AgIn₂S₃I (Cm, no. 8); MACE-MPA-0+D3(BJ) (machine-learned potential); ΔEf -0.57 eV atom⁻¹
CaNiAuSi₂ (I4̄m2, no. 119); DFT (LDA); cell volume per atom 16.3 Å^3/atom
InGa₂AlP₄ (P4̄2m, no. 111); PET-MAD-S 1.6 (machine-learned potential); cell volume per atom 21.6 Å^3/atom
TaVGe₂Si₂ (C2/m, no. 12); MACE-MPA-0 (machine-learned potential); ΔEf -0.25 eV atom⁻¹
MgBeSn₂As₄ (I4̄, no. 82); PET-OMAD-S (machine-learned potential); K0 55 GPa
Au₃PSe₄ (Pmn2₁, no. 31); DFT-HSE06; calculated direct gap Eg,dir 1.412 eV
MnCoNi4 (Pmm2); MEAM (force field); cell volume per atom 11.2 Å^3/atom
Ag₄Cu (I4/mmm, no. 139); DFT-PBEsol; lowest zone-center optical phonon frequency (negative if imaginary) 71.74 cm⁻¹